{"compound": "ordered CsCl0.5Br0.5", "space_group": "No. 166", "method": "r2SCAN", "volume per atom [Å³/atom]": 45.9}
{"compound": "ordered Nb0.5Ta0.5N", "space_group": "No. 187", "system": "-0.5% biaxial strain in the (0001) plane", "method": "PBE", "volume per atom [Å³/atom]": 10.7}
{"compound": "Ba3Ti2ZrO9", "space_group": "Cmmm", "method": "r2SCAN", "volume per atom [Å³/atom]": 13.5}
{"compound": "O1-NiO2", "system": "+1% biaxial strain in the (0001) plane", "method": "PET-MAD-S 1.6+D3(BJ) (machine-learned potential)", "volume per atom [Å³/atom]": 10.1}